First-principles data

Calculations on the (010) facet of Cs2PdAu2 [Cmce] with r2SCAN+rVV10 yield an E_vac − E_F of 1.67 eV.
With r²SCAN, we obtain for the (0001) facet of HgAl2S3 [P-3m1] (another cut) an E_vac − E_F of 4.22 eV.
With r²SCAN, we obtain for the (103) facet of AcRu2Ge2 [P4/nmm] an E_vac − E_F of 3.78 eV.
With r²SCAN, we obtain for the (101) facet of YHf2Re6 [Cmcm] an E_vac − E_F of 3.99 eV.
With r2SCAN+rVV10, we obtain for the (0001) facet of BiSnNb2S4 [R-3m] an E_vac − E_F of 6.04 eV.
With r²SCAN, we obtain for the (001) facet of ScMg2Rh2 [I4/mmm] an E_vac − E_F of 3.09 eV.
Calculations on the (110) surface of Nb3Rh [P4/mmm] with r²SCAN yield an E_vac − E_F of 3.76 eV.
With GGA-PBEsol, we obtain for the (110) surface of TiRe [Pm-3m] an E_vac − E_F of 4.74 eV.
Calculations on the (01-15) facet of B13C2 [R-3m] with r²SCAN yield an E_vac − E_F of 5.00 eV.
With r²SCAN, we obtain for the (10-1) facet of La2TiN3 [C2/c] an E_vac − E_F of 2.18 eV.
Calculations on the (0001) surface of Ca2Zr3Ta4C8 [P-3m1] with r²SCAN yield an E_vac − E_F of 3.83 eV.
Calculations on the (0001) surface of HfPd3 [P63/mmc] with r²SCAN yield an E_vac − E_F of 4.72 eV.